Computed values

PBEsol on HSE06 geometries gives W in an interstitial position in alpha-gallium nitride (charge state +2, S = 1, approximately Cs symmetry) an integrated spin density summed over all Ga sites of 0.20 electrons, an integrated spin density summed over all N sites of 0.48 electrons and an integrated spin density summed over all W sites of 1.32 electrons.